DFT results

Ba<sub>2</sub>Ag<sub>2</sub>ZnO<sub>2</sub>Se<sub>2</sub> [I4/mmm] | SevenNet-0+D3(BJ) (machine-learned potential) | arithmetic mean of the Voigt and Reuss shear moduli 27.89 GPa | E<sub>Hill</sub> 73.08 GPa | single-crystal elastic constant C11 108.7 GPa | single-crystal elastic constant C12 70.25 GPa | single-crystal elastic constant C13 46.79 GPa | single-crystal elastic constant C33 66.45 GPa